Crystal  Symmetry  Functional  Result
Co4ZnSi3  R3  r²SCAN  d ln M/d ln V 1.18; bulk modulus B 211 GPa
KMgCl3·6H2O  C2/c  HSE  calculated E_gap 6.76 eV
AcSb5O12  R-3m  r²SCAN  energy above the ground-state hull 0.0 meV/atom; E_coh per atom 4.69 eV per atom; density 6.47 g/cm3; formation energy with SOC -1.881 eV per atom
Mg4RuIrSi2  P-6m2  r²SCAN  interband imaginary permittivity ε″ at 0.5 eV 5.0; interband imaginary permittivity ε″ at 0.75 eV 12; interband imaginary permittivity ε″ at 1 eV 6.0; interband imaginary permittivity ε″ at 1.25 eV 10; interband imaginary permittivity ε″ at 1.5 eV 17; interband imaginary permittivity ε″ at 2 eV 11
V2Ni6Pt  C2/m  r²SCAN  energy width ΔE of the hyperbolic window 0.00 eV; average interband dielectric loss factor ε″ over the 800–2500 nm band 56
La4YSe5  No. 139  r²SCAN+rVV10  heat of formation -2.21 eV per atom
Mo3NiRh4  I4/mmm  r²SCAN  energy width ΔE of the hyperbolic window 0.00 eV; average interband dielectric loss factor ε″ over the 800–2500 nm band 72
Nb3AlC2  No. 194  r²SCAN  plasma frequency 2.40 eV; vF,rms 3.44 ×10⁵ m/s; ρ0 × λ 32.2 ×10⁻¹⁶ Ω m²; ωp,min 1.87 eV; highest plasma frequency ωp in any direction 2.62 eV; ρλ product along the best axis 26.7 ×10⁻¹⁶ Ω m²
Sc3Ag  No. 71  r²SCAN  nearest-neighbour bond length d(Sc–Ag) 2.87 Å
PbSbF7  No. 2  r²SCAN+rVV10  elastic constant C44 21.4 GPa; elastic constant C55 18.9 GPa; elastic constant C66 16.6 GPa; elastic constant C14 0.8 GPa; elastic constant C15 2.6 GPa; elastic constant C16 -3.9 GPa
Ti2ON2  No. 1  r²SCAN  energy above the ground-state hull 62 meV/atom; E_coh per atom 6.49 eV per atom; density 4.43 g/cm3
AgSb4Te7  No. 164  r²SCAN+rVV10  ⟨V_Bader⟩(Ag) 20.0 Å^3; ⟨V_Bader⟩(Sb) 25.3 Å^3; ⟨V_Bader⟩(Te) 36.1 Å^3
jagüéite (Cu2Pd3Se4)  -  r²SCAN  volume per atom 17.8 Å³/atom
LaAgTe2  Amm2  r²SCAN+rVV10  me* 0.34 m_e
Mn2Pd3Zn  No. 10  r²SCAN  electronic density of states at the Fermi level N(EF) 0.14 per eV per atom
C12H16K2N12O16Zn  No. 12  r²SCAN+rVV10  heat of formation -0.89 eV per atom
Ce2PtP2O  No. 12  r²SCAN  electronic density of states at the Fermi level N(EF) 0.96 per eV per atom
Rh5Pt6Cu  No. 71  r²SCAN  site-resolved magnetic moment (Cu) 0.09 Bohr magnetons
La4PtSeS2  No. 10  r²SCAN+rVV10  D(EF) with spin-orbit interaction 0.60 per eV per atom
LaMgCo2Ge2  P4mm  r²SCAN  compression modulus 78 GPa
Rb3NaZn2F9  No. 164  r²SCAN  ρλ along the worst axis 311 ×10⁻¹⁶ Ω m²; spin polarization of the current -100 %
Sr5PbTe6  No. 12  r²SCAN+rVV10  hole effective mass at 18° from the c* axis 1.0 m_e; hole effective mass along [010] 1.1 m_e; mh* (18° from a) 1.1 m_e
HfGeS4  No. 36  r²SCAN+rVV10 shifted to the HSE06 gap  calculated absorption onset relative to the band gap 0.41 eV; direct-transition absorption onset at α = 10 × 10⁴ cm⁻¹ 3.19 eV; α_direct at λ = 589 nm 2.0 per μm; ideal solar cell efficiency for a 0.5 μm thick absorber with direct absorption only 19.1 %
Gd2Ti2O7 (gadolinium titanate)  No. 36  r²SCAN  ⟨V_Bader⟩(Gd) 14.4 Å^3; ⟨V_Bader⟩(Ti) 7.0 Å^3; ⟨V_Bader⟩(O) 12.8 Å^3